First-principles data

crystal  space group  case  theory  result
N6SO2  C2/c, no. 15  (20-1)-oriented surface  r²SCAN+rVV10  surface formation energy 0.11 J m-2
TaLi4O5  I4/m, no. 87  -  DFT-PBEsol  total magnetic moment per atom 0.10 μB/atom
Al7GaGd8O24  P-1, no. 2  -  DFT (r2SCAN)  volume 10.5 Å3/atom
ordered Mg0.75Cd0.25Se  Pmn21, no. 31  -  DFT (r2SCAN)  E_form -1.29 eV atom⁻¹
SnInS3  P-31m, no. 162  (10-12)-oriented surface  r²SCAN+rVV10  surface formation energy 0.22 J m-2
LaY2Te4  Cmcm  -  r²SCAN+rVV10  bulk modulus B 52 GPa
PdCo3  P63/mmc, no. 194  -  DFT (r2SCAN)  total magnetic moment per atom 1.50 μB/atom
HgZn3S4  P-43m  -  DFT (r2SCAN)  electronic part of the relative permittivity at the r²SCAN level 6.11